S for Si in the film (site 1, with 1 Ge and 3 Si as neighbours) at a contact of amorphous Ti0.50(Si,Ge)0.50 on Si0.5Ge0.5, sample 7 by PET-MAD (a learned potential, unrelaxed) -> segregation energy E_seg from the bulk -0.815 eV
O migration along the O-Si⁴⁺-O path in a-SiO2 (model A, site 134, Si-O-Si angles 171° and 138°) by HSE06 hybrid DFT -> energy after the jump minus energy before -0.00684 eV, migration barrier Em 1.88 eV
P substituting for Si in atomic layer 1 of the interface between amorphous Pt0.50Si0.50 and Si (site 1, coordinated by 2 Pt and 2 Si, sample 3) by HSE06+SOC -> segregation energy E_seg from the bulk -1.07 eV, ΦBn shift -0.148 eV
a (10-14) grain boundary in Ru, second form, with O in hole 2 and C in hole 3 and C for its tight atom by PET-MAD (a learned potential, grain ang: 16, relaxed ang: 12) -> average segregation energy per defect -1.10 eV, boundary energy γ -0.321 J/m2, volume expansion per unit boundary area 0.697 Å